First-principles data

Within DFT (r2SCAN), Li substituting for Ga in wurtzite gallium nitride (total magnetization (μB): 3 for q = +1, 2 for q = 0) (remark: the same atoms are lower as another defect; the spin is unsure; the carrier changes its orbital on the way; one charge would lose its carrier to a band; from an extrapolated curve; such barriers missed their lab check, and real ones can be far lower) is found to have a Marcus capture barrier (hole capture at charge 0) of 0.12 eV.

Al substituting for In in bixbyite indium oxide [Ia-3, #206] (In site with 6 O ligands, mean bond length 2.18 Å, net spin moment 1 μB when the charge is +1 and 0 μB when it is 0, metastable geometry at charge +1) was studied in HISS (remark: from an extrapolated curve; such barriers missed their lab check, and real ones can be far lower), where its Marcus capture barrier (electron capture at charge +1) equals 0.37 eV.

Within DD-r2SCAN, Ag substituting for Ga in beta-gallium oxide [C2/m, #12] (Ga site in a shell of 6 O, mean radius 2.00 Å, charge states +1 and 0 with net moments of 1 μB and 2 μB respectively) (remark: the host also self-traps holes; such barriers missed their lab check, and real ones can be far lower) is found to have a Marcus capture barrier (hole capture at charge 0) of 0.05 eV.

Fe in an interstitial position in α-quartz silica (net magnetization 3 μB (q = -1), 2 μB (q = -2), metastable geometry for q = -2) was studied in DD-r2SCAN (remark: one vibration describes it poorly; the carrier changes its orbital on the way; a real capture probably passes through an excited state; from an extrapolated curve; such barriers missed their lab check, and real ones can be far lower), where its Marcus capture barrier (electron capture at charge -1) equals 0.11 eV.

Within hybrid DFT (HSE06), Cu substituting for Hf in HZO [Pc, #7] (net magnetization 3 μB (q = +2), 4 μB (q = +1), metastable geometry for q = +2) (remark: the same atoms are lower as another defect; may be a broken-symmetry spin state; one charge is never the lowest (negative U); the spin is unsure; the host also self-traps holes; from an extrapolated curve; such barriers missed their lab check, and real ones can be far lower) is found to have a Marcus capture barrier (hole capture at charge +1) of 0.09 eV.

Within DD-r2SCAN, Mg on Si's site next to a vacancy of N in beta-Si3N4 [P63/m] (on the N site with 3 Si neighbours at a mean 1.73 Å, net spin 0 μB at charge +1 and 1 μB at charge 0) (remark: one charge is never the lowest (negative U); such barriers missed their lab check, and real ones can be far lower) is found to have a Marcus capture barrier (electron capture at charge +1) of 0.99 eV and a Marcus capture barrier (hole capture at charge 0) of 0.00 eV.

Au in an interstitial position in silicon-I (net magnetization 1 μB (q = 0), 0 μB (q = -1), metastable geometry for q = 0) was studied in hybrid DFT (HSE06) (remark: one charge is never the lowest (negative U); other motions may carry the capture; the carrier changes its orbital on the way; one vibration describes it poorly; from an extrapolated curve; such barriers missed their lab check, and real ones can be far lower), where its Marcus capture barrier (hole capture at charge -1) equals 0.00 eV.

Au substituting for Si in 4H-silicon carbide [P63mc, #186] (Si(h) site, total magnetization 3 μ_B (q = 0) and 2 μ_B (q = -1)) was studied in hybrid DFT (HSE06) (remark: such barriers missed their lab check, and real ones can be far lower), where its Marcus capture barrier (electron capture at charge 0) equals 1.69 eV, its classical capture barrier from the configuration-coordinate curves (hole capture at charge -1) equals 1.72 eV and its Marcus capture barrier (hole capture at charge -1) equals 1.55 eV.

P on Al's site in α-Al2O3 [R-3c] (net spin 0 μB at charge -2 and 1 μB at charge -3) was studied in DFT (r2SCAN) (remark: one charge is never the lowest (negative U); from an extrapolated curve; such barriers missed their lab check, and real ones can be far lower), where its Marcus capture barrier (electron capture at charge -2) equals 0.25 eV and its Marcus capture barrier (hole capture at charge -3) equals 2.05 eV.

Ni on Hf's site in monoclinic HfO2 [P21/c] (net spin 1 μB at charge +1 and 2 μB at charge 0) was studied in DD-r2SCAN (remark: the same atoms are lower as another defect; the spin is unsure; the carrier changes its orbital on the way; the host also self-traps holes; such barriers missed their lab check, and real ones can be far lower), where its Marcus capture barrier (hole capture at charge 0) equals 0.02 eV.

Within hybrid DFT (HSE06), N in an interstitial position in IGZO [P2/m, #10] (ordered-cation model, N↑ − N↓ equivalent to 1 μB at q = +2 and 2 μB at q = +1, q = +2 not in its lowest-energy configuration but a metastable one) (remark: one charge is never the lowest (negative U); from an extrapolated curve; such barriers missed their lab check, and real ones can be far lower) is found to have a Marcus capture barrier (electron capture at charge +2) of 0.04 eV, a classical capture barrier from the configuration-coordinate curves (hole capture at charge +1) of 0.16 eV and a Marcus capture barrier (hole capture at charge +1) of 0.15 eV.

Within DFT (r2SCAN), Rh substituting for Zn in wurtzite zinc oxide [P63mc, #186] (total magnetization (μB): 2 for q = +1, 3 for q = 0) (remark: one vibration describes it poorly; from an extrapolated curve; such barriers missed their lab check, and real ones can be far lower) is found to have a Marcus capture barrier (electron capture at charge +1) of 0.10 eV, a classical capture barrier from the configuration-coordinate curves (hole capture at charge 0) of 0.11 eV and a Marcus capture barrier (hole capture at charge 0) of 0.11 eV.

The vacancy in carbon [Fd-3m, #227] (total magnetization (μB): 3 for q = -1, 2 for q = -2) was studied in DFT (r2SCAN) (remark: such barriers missed their lab check, and real ones can be far lower), where its Marcus capture barrier (electron capture at charge -1) equals 0.01 eV.

Within HISS, H in an interstitial position in diamond-cubic germanium [Fd-3m, #227] (total magnetization (μB): 0 for q = +1, 1 for q = 0) (remark: one charge is never the lowest (negative U); such barriers missed their lab check, and real ones can be far lower) is found to have a Marcus capture barrier (electron capture at charge +1) of 0.06 eV.

Within hybrid DFT (HSE06), Si substituting for P in cubic indium phosphide [F-43m, #216] (total magnetization (μB): 1 for q = 0, 0 for q = -1) (remark: from an extrapolated curve; such barriers missed their lab check, and real ones can be far lower) is found to have a Marcus capture barrier (electron capture at charge 0) of 1.86 eV, a classical capture barrier from the configuration-coordinate curves (hole capture at charge -1) of 0.02 eV and a Marcus capture barrier (hole capture at charge -1) of 0.01 eV.

H in an interstitial position in zinc-blende SiGe (ordered compound, not a random alloy, M_tot(q = 0) = 1 μB, M_tot(q = -1) = 0 μB) was studied in hybrid DFT (HSE06) (remark: one charge is never the lowest (negative U); such barriers missed their lab check, and real ones can be far lower), where its Marcus capture barrier (electron capture at charge 0) equals 1.34 eV and its Marcus capture barrier (hole capture at charge -1) equals 0.01 eV.